Computed values

Within HSE, AlCo<sub>5</sub> in P4/mmm (remark: doubtful) is found to have a formation energy of -0.3 eV/atom.